DFT results

## six-coordinate site of α-AlF<sub>3</sub>(01-12), reaction Al* + 3 F* + 3 CH4(g) → Al vacancy + Al(CH3)3(g) + 3 HF(g) at a top Al atom (originally bonded to 6 F), 1.92 nm² cell
rev-vdW-DF2//r2SCAN+rVV10 results
remark: r2SCAN+rVV10 missed its lab check on which materials etch
overall reaction energy, normalised to the number of atoms removed: 10.54 eV

## (10-14)-oriented NiCl<sub>2</sub> surface, reaction Ni* + 2 Cl* + Hacnac(g) → Ni vacancy + NiCl(acnac)(g) + HCl(g) (acnac = 4-iminopent-2-en-2-olate) at a top Ni atom (originally bonded to 5 Cl), 1.44 nm² cell
rev-vdW-DF2//r2SCAN+rVV10 results
remark: r2SCAN+rVV10 missed its lab check on which materials etch; another spin state is close in energy
overall reaction energy, normalised to the number of atoms removed: 2.47 eV

## LaF<sub>3</sub> (bulk) (P-3c1), etch reaction LaF3(s) + 3 Hacnac(g) → La(acnac)3(g) + 3 HF(g) (acnac = 4-iminopent-2-en-2-olate)
HSE06-D3(BJ)//r2SCAN+rVV10 results
remark: only r2SCAN+rVV10 has a lab check's verdict
overall reaction energy, normalised to the number of atoms removed: 4.72 eV

## (101)-oriented ZnF<sub>2</sub> surface, reaction Zn* + 2 F* + 2 CH4(g) → Zn vacancy + Zn(CH3)2(g) + 2 HF(g) at a top Zn atom (originally bonded to 5 F), 1.32 nm² cell
RPBE//r2SCAN+rVV10 results
remark: r2SCAN+rVV10 missed its lab check on which materials etch
overall reaction energy, normalised to the number of atoms removed: 3.75 eV

## W(110) with an adatom, reaction W* + 3 CO(g) → W(CO)3(g) at the added W atom (originally bonded to 4 W), 1.77 nm² cell
RPBE//r2SCAN+rVV10 results
remark: not checked against measurements
overall reaction energy, normalised to the number of atoms removed: 0.09 eV

## β-ZrF<sub>4</sub>(100) with one added ZrF<sub>4</sub> unit, reaction Zr* + 4 F* + 3 H2(g) → ZrH3F(g) + 3 HF(g) at the added Zr atom (originally bonded to 6 F), 1.54 nm² cell
rev-vdW-DF2//r2SCAN+rVV10 results
remark: r2SCAN+rVV10 missed its lab check on which materials etch
overall reaction energy, normalised to the number of atoms removed: 8.34 eV

## SnF4(001), reaction Sn* + 4 F* + CO(g) → Sn vacancy + SnF4(CO)(g) at a top Sn atom (originally bonded to 6 F), 1.65 nm² cell
rev-vdW-DF2//r2SCAN+rVV10 results
remark: not checked against measurements
overall reaction energy, normalised to the number of atoms removed: 3.02 eV

## LaCl<sub>3</sub> (bulk) (P63/m), etch reaction LaCl3(s) + NMe3(g) → LaCl3(NMe3)(g)
HSE06-D3(BJ)//r2SCAN+rVV10 results
remark: only r2SCAN+rVV10 has a lab check's verdict
overall reaction energy, normalised to the number of atoms removed: 2.17 eV

## bulk BaF2 (Fm-3m), etch reaction BaF2(s) + pyridine(g) → BaF2(py)(g) (py = pyridine)
r2SCAN+rVV10 results
overall reaction energy, normalised to the number of atoms removed: 3.31 eV

## bulk Al2O3 (R-3c), etch reaction 1/2 Al2O3(s) + 3 HCl(g) + 2 NMe3(g) → AlCl3(NMe3)2(g) + 1.5 H2O(g)
ωB97M-V//r2SCAN+rVV10 results
remark: only r2SCAN+rVV10 has a lab check's verdict
overall reaction energy, normalised to the number of atoms removed: -1.17 eV

## MnCl<sub>2</sub> (bulk) (R-3m), etch reaction MnCl2(s) + 2 C2H6(g) → Mn(C2H5)2(g) + 2 HCl(g)
r2SCAN+rVV10 results
overall reaction energy, normalised to the number of atoms removed: 7.00 eV

## glassy HfOF<sub>2</sub>, reaction Hf* + 4 F* + 4 C2H6(g) → Hf vacancy + Hf(C2H5)4(g) + 4 HF(g) at a top Hf atom (originally bonded to 6 F), 1.39 nm² cell
ωB97M-V//r2SCAN+rVV10 results
remark: r2SCAN+rVV10 missed its lab check on which materials etch; one site of one small amorphous model
overall reaction energy, normalised to the number of atoms removed: 13.01 eV

## pristine (101) facet of anatase TiO<sub>2</sub>, reaction Ti* + 4 Htfac(g) → Ti vacancy holding 4 H + Ti(tfac)4(g) (tfac = trifluoroacetylacetonate) at a top Ti atom (originally bonded to 5 O), 1.55 nm² cell
rev-vdW-DF2//r2SCAN+rVV10 results
remark: r2SCAN+rVV10 missed its lab check on which materials etch
overall reaction energy, normalised to the number of atoms removed: -0.82 eV

## CoO (bulk) (Fm-3m), etch reaction CoO(s) + 2 HCl(g) + NH3(g) → CoCl2(NH3)(g) + H2O(g)
HSE06-D3(BJ)//r2SCAN+rVV10 results
remark: only r2SCAN+rVV10 has a lab check's verdict
overall reaction energy, normalised to the number of atoms removed: -0.63 eV

## CuCl<sub>2</sub> (bulk) (C2/m), etch reaction CuCl2(s) + Hdmae(g) → CuCl(dmae)(g) + HCl(g) (dmae = 2-dimethylaminoethoxide)
HSE06-D3(BJ)//r2SCAN+rVV10 results
remark: only r2SCAN+rVV10 has a lab check's verdict
overall reaction energy, normalised to the number of atoms removed: 1.85 eV

## LiF (bulk) (Fm-3m), etch reaction LiF(s) + DME(g) → LiF(DME)(g) (DME = 1,2-dimethoxyethane)
RPBE//r2SCAN+rVV10 results
remark: only r2SCAN+rVV10 has a lab check's verdict
overall reaction energy, normalised to the number of atoms removed: 1.48 eV